DFT results

solid Ir(thd)3, disordered molecular solid treated as ordered, C2/c symmetry, primitive cell of 4 formula units, packing assumed from the corresponding scandium compound by rev-vdW-DF2 -> mean Ir-O bond length 2.016 Å, shortest intermolecular carbon–hydrogen contact distance 2.67 Å, minimum intermolecular H–H distance 2.14 Å, minimum intermolecular C–C distance 3.42 Å